With r2SCAN meta-GGA, we obtain for an oxygen–nitrogen defect pair (O_i–N_Ge) in diamond-cubic germanium (at the measured lattice, charge 0, C1 symmetry, atom: the defect's N, with 3 Ge as neighbours) (remark: the cell may be too small) a largest wavenumber from the one-atom partial Hessian (rest of the lattice frozen) of 616 cm-1, a second-highest vibrational wavenumber from the single-atom partial Hessian (all other atoms frozen) of 514 cm-1 and a ν̃_E (softest axis, all other atoms fixed) of 226 cm-1.

Calculations on the reaction Ir(MeCp)(cod)* → Ir(cyclo[CH2CH2CHCHCH2CHCHCH])(MeCp)* + H* on Ir(100) (cod: 1,5-cyclooctadiene) with harmonic transition-state theory on optB88-vdW//rev-vdW-DF2 (remark: the same calculation in rev-vdW-DF2 missed its lab check on barriers; an adsorbate's ring lies on the surface, and has nearly left its metal; close to its periodic image, so may depend on the cell's size) yield a log10(k_rev/s⁻¹) at 300 °C, per site at unit coverages of -19.1.

Calculations on Hf0.5Zr0.5O2 (Pca2₁) (ε = -1% (biaxial), (011) film, Hf16Zr16O64 SQS supercell, uniform P reversal, spacer and polar layers trading places) with DFT (PBEsol) (remark: not checked against measurements) yield a ferroelectric switching barrier of 56.4 meV per formula unit and a ½ΔP on switching, c-axis component of 56.4 μC/cm2.

With r2SCAN+rVV10, we obtain for BF3 adsorbed on α-cristobalite SiO2(101) with 4.9 F per nm² (coverage 0.61 per nm², intact) an E_def(surface) of 0.01 eV, a molecular deformation energy on adsorption of 0.00 eV, an adsorbate-slab interaction energy, excluding deformation energies of -0.31 eV, a ΔEc,nl on adsorption (nonlocal dispersion term) of -0.14 eV, a zero-point vibrational energy difference upon adsorption of 0.02 eV and a highest harmonic vibrational frequency of the adsorbate of 1473 cm-1.

With HSE06//r2SCAN+rVV10, we obtain for the removal of one surface atom as HfCl4(g) on amorphous HfO2 with 6.7 OH per nm², after adsorbing 6.7 HCl per nm² (1.20 nm² cell) (remark: not checked against measurements; a rebuilt layer, which a real surface needn't reach; an upper bound; one patch of a glass that a learned potential made) a removal energy at the easiest site found, with any ligands taken from the surface of 2.73 eV.

Calculations on the 10 O atoms (those within 4 Å of the defect) at interstitial H (charge -1; as H on metal; nearest metals Ga at 1.6 Å, Zn at 1.8 Å, Ga at 2.9 Å, Ga at 3.2 Å and In at 3.4 Å) in a-InGaZnO (In:Ga:Zn = 3:2:1) with r2SCAN meta-GGA (remark: not checked against measurements; a learned potential made the glass; usually not the lowest form at this charge; without the cell's charged background, about 0.2 eV higher per unit of positive charge) yield an average initial-state O 1s core-level binding energy shift relative to the same atoms in the defect-free structure of -0.15 eV.

Calculations on a magnesium–carbon defect pair (Mg_Al–C_O) in alpha-alumina (No. 167) (minimum-energy configuration at every charge state) with HSE06 hybrid DFT (remark: the supercell may bias an open shell's anisotropy; its two charges lie on unlike sites or axes; a charge isn't stable at this strain; not checked against measurements) yield a (+1/0) charge transition level above the VBM at -2% biaxial strain in the (001) plane of 3.253 eV.

Calculations on substitutional bismuth in carbon (C) (No. 227) (uncharged, spin moment 1 μB per defect, 1e20 defects per cm³) with r2SCAN + T-matrix and Boltzmann transport (remark: this method missed its lab check; leaves out scattering by the defect's spin or reorientation) yield a mean phonon-defect scattering rate at 4 THz (mass perturbation only) of 44 ns⁻¹, a mean phonon-defect scattering rate at 6 THz (mass perturbation only) of 1500 ns⁻¹, a mean phonon-defect scattering rate at 8 THz (mass perturbation only) of 180 ns⁻¹, a mean phonon-defect scattering rate at 12 THz (mass perturbation only) of 70 ns⁻¹, a mean phonon-defect scattering rate at 16 THz (mass perturbation only) of 53 ns⁻¹ and a mean phonon-defect scattering rate at 24 THz (mass perturbation only) of 76 ns⁻¹.

With ωB97X-D3(BJ), we obtain for gaseous Fe(iPr-amd)2⁻ (quartet, anion of: bis(N,N'-diisopropylacetamidinato)iron) (remark: more diffuse functions might bind the anion more; the ion is at best metastable) a Hirshfeld atomic charge of Fe of 0.07 e, a Hirshfeld charge on each N,N'-diisopropylacetamidinato ligand of -0.54 e, a Hirshfeld spin density on Fe of 2.88 and a Hirshfeld spin population on each N,N'-diisopropylacetamidinato ligand of 0.06.

With r2SCAN meta-GGA, we obtain for InAs (F-43m) with Hg on 1.56% of the In sites (2.8×10²⁰ cm⁻³) (periodic array of neutral dopants, at the undoped r2SCAN+rVV10 lattice, site symmetry -43m) (remark: not checked against measurements) an average distance from Hg to its nearest neighbors of 2.628 Å, a displacement Δr of Hg relative to the host lattice site of 0.00 Å and a mean bond distance between the atom to be replaced and its first neighbours in the perfect host crystal of 2.634 Å.

Calculations on the reaction Ni(CH2CHCH2)2* → Ni(CH2CHCH2)* + CH2CHCH2* on Ni-terminated δ-Ni2Si(100) (axes b < a < c) with RPBE//rev-vdW-DF2 (remark: this method puts whole depositions too far uphill) yield a surface reaction energy ΔE, each adsorbate in its own cell of -0.48 eV.

Calculations on mercury incorporated on the titanium sublattice in rutile titanium dioxide (No. 136) (spin magnetic moments of 0 and 1 μB in charge states +2 and +1, respectively) with HSE06 hybrid DFT (remark: one charge is never the lowest (negative U); depends on the cell's size; such values missed their lab check) yield a Franck–Condon energy EFC in final charge state +2, from the ground-state geometry of initial charge state +1 of 0.94 eV, a mean number of phonons emitted (Huang–Rhys factor) on relaxing in charge state +2 from the charge +1 geometry of 20, a ħω_eff, charge state q = +2, along the +2/+1 configuration coordinate of 40 meV, a Franck–Condon energy EFC in final charge state +1, from the ground-state geometry of initial charge state +2 of 1.08 eV, a mean number of phonons emitted (Huang–Rhys factor) on relaxing in charge state +1 from the charge +2 geometry of 23 and a ħω_eff, charge state q = +1, along the +2/+1 configuration coordinate of 41 meV.

Calculations on a Zn atom (bonded to 4 O and 1 H; to 5 O without the defect; 1.70 Å from the defect) at an O vacancy holding one H (charge -1; as H on metal; the missing O was bonded to 4 Zn; nearest metals Zn at 1.7 Å, Zn at 1.8 Å, Zn at 1.9 Å, Zn at 2.1 Å and Zn at 3.2 Å) in amorphous oxide of In and Zn in the atomic ratio 1:5 with HSE06 on r2SCAN geometries (remark: such values missed their lab check; a learned potential made the glass; it may ionize in a larger cell; metals trap two of the electrons, and in HSE06 such forms are almost never as stable as charge +1) yield a C_Q (e²qQ/h) of ⁶⁷Zn of 9.0 MHz.

With r2SCAN meta-GGA, we obtain for sphalerite-type AlN with Sr and Si occupying 12.5% and 12.5% of the cation sublattice, respectively (0 GPa, Al36Sr6Si6N48 quasirandom supercell, single configuration) (remark: not checked against measurements) a cell parameter a of 4.483 Å.

With RPBE ΔSCF on r2SCAN+rVV10 geometries, we obtain for a surface N atom (bonded to 5 Ta, and to Mo of the adsorbate; 0.6 Å below the adsorbate-free surface's top heavy atom) beside intact adsorbed MoOCl4 on distorted form of the adsorbate-free c-TaN(100) surface (surface coverage 0.65 nm⁻²) (remark: its lab check passed, but had no case like this; the thin slab distorts; the surface is metastable, as it has a lower form; partly dissociated, with a bond stretched by over 18%; the slab is probably too thin, so it may be 0.4 eV off; at best metastable, as a reacted form is lower) a BE(N 1s) relative to the Fermi edge with single-line experimental calibration of 397.94 eV and a N 1s binding energy shift relative to the substrate peak of -0.51 eV.

Calculations on aqueous [Pt(C2H3N3)2(H2O)2]²⁺ (square planar, singlet, ligand bound by 2 ring N, protonated at ring N ×2; ligand, in any protonation state: 1,2,4-triazole) with ωB97M-V/SMD//B3LYP-D4 with no outer waters yield a lowest Wiberg bond order from Pt to the ligand's ring N of 0.49, a highest Wiberg bond order from Pt to the ligand's ring N of 0.51, a lowest Pt–O(H2O) WBI of 0.30 and a maximum platinum–water bond order (Wiberg) of 0.32.